First-principles data

Compound, Space group, Method, Remark, Result
HfTiSi2S8, I-4m2, DFT (r2SCAN), -, directional harmonic mean hole mass ⟨1/mh*⟩⁻¹ 0.976 m₀; frequency of the highest optical mode at Γ in the computed cell 602.6 1/cm
PbCd3SeTe3, Pmm2, DFT-PBEsol, doubtful, directional harmonic mean hole mass ⟨1/mh*⟩⁻¹ 0.850 m₀
NaIrS2, R-3m, DFT (r2SCAN), -, directional harmonic mean hole mass ⟨1/mh*⟩⁻¹ 0.936 m₀
InGa3As2Sb2, #6, hybrid DFT (HSE06), -, directional harmonic mean hole mass ⟨1/mh*⟩⁻¹ 0.092 m₀
Au3VS2Te2, #35, LDA+U, -, directional harmonic mean hole mass ⟨1/mh*⟩⁻¹ 0.315 m₀
Sr2MgBN3, #123, DFT-PBEsol, -, directional harmonic mean hole mass ⟨1/mh*⟩⁻¹ 0.892 m₀; arithmetic mean of the Voigt and Reuss shear moduli 24.52 GPa; aggregate Young's modulus Y (VRH) 66.69 GPa; stiffness matrix element C11 163.2 GPa; stiffness matrix element C12 28.72 GPa
MgHg2Zn2Te5, #119, DFT (r2SCAN), -, directional harmonic mean hole mass ⟨1/mh*⟩⁻¹ 0.191 m₀
CsHSe, Ama2, DFT (r2SCAN), -, directional harmonic mean hole mass ⟨1/mh*⟩⁻¹ 1.259 m₀; arithmetic mean of the Voigt and Reuss shear moduli 4.62 GPa; aggregate Young's modulus Y (VRH) 12.07 GPa; ν_VRH 0.304; longitudinal wave speed cL in a polycrystal 2.170 km s⁻¹